Simulation summary

r2SCAN+rVV10 predicts that a C atom (in C3H7O2Si; bonded to H and 2 O) of the adsorbed product of the step O-SiMe2(NMe2)* + HCOOH → O-SiMe2(O2CH)* + HNMe2 (earlier: SiMe2(NMe2)2 binds at O-H and loses NMe2 as HNMe2) on α-cristobalite SiO2(101) with 4.9 single silanols per nm² (coverage 0.61 per nm²) (remark: the product may have lower forms) has a C-H bond distance of 1.10 Å, a C-O bond length (min) of 1.22 Å, a largest bond length d(C–O) of 1.31 Å and a height z (z = 0 at the top heavy atom of the adsorbate-free surface) of 2.0 Å.